Calculations on a vacuum-separated ZrO₂ (011) slab containing 8 cation layers and constructed from the monoclinic structure (space group P21/c) (with 1 HF taken up on each face per 38 Å² cell) with r2SCAN on r2SCAN+rVV10 geometries (remark: not checked against measurements; sensitive to the arrangement of H) yield a magnitude of the difference between its faces' vacuum levels of 0.00 eV.

With PBEsol on r2SCAN+rVV10 geometries, we obtain for a free-standing (110) film of 4 cation layers cut from tetragonal (P42/nmc) HfO2 (indexed on a 3.6 × 3.6 × 5.2 Å cell, with 2 H2O taken up on each face per 26 Å² cell) (remark: not checked against measurements; sensitive to the arrangement of H) a magnitude of the difference between its faces' vacuum levels of 0.00 eV.